We ran r2SCAN-D4//ωB97X-D3(BJ) on the gas-phase dissociative ionization e⁻ + HfClBr2 → HfBr2⁺ + Cl + 2 e⁻ (remark: not checked against measurements) and found that its thermochemical threshold energy at 0 K is 12.64 eV.
We ran r2SCAN+rVV10 on the band of the O-H stretch of hydrogen-bonded OH bonded to two Hf (the higher in wavenumber of 2 such; one mode per cell) at the reacting site after the step O-H* + Hf(OMe)4 → O-Hf(OMe)3* + MeOH on OH-covered monoclinic HfO2(-111) (2.3 terminal OH nm⁻², 2.3 bridging OH nm⁻²) (1.3 nm² per periodic cell) (remark: the product may have lower forms) and found that its mean length of the stretching bonds is 0.979 Å, its Cartesian force constant between the bond's two atoms (along the bond) is 41.7 eV/Å² and its hydrogen-bond length from H to O is 1.97 Å.
When NH2N(ads) → NHN(ads) + H(ads) on the W(110) surface is calculated with optB88-vdW//rev-vdW-DF2 (remark: not checked against measurements), the reaction energy (each species adsorbed separately) is -0.60 eV.
When Fe grown pseudomorphically on Ag(110) is calculated with rev-vdW-DF2 (remark: the same calculation in r2SCAN+rVV10 missed its lab check on wetting), the energy per atom to add monolayer 1 from the unstrained bulk metal (negative if it wets) is 1.63 eV, the change in surface energy from the first monolayer, against the bulk metal is 2.18 J/m², the binding energy per atom of the first monolayer against free atoms (positive if bound) is 3.41 eV and the energy per atom to bury the first monolayer under the substrate's top layer is -0.27 eV.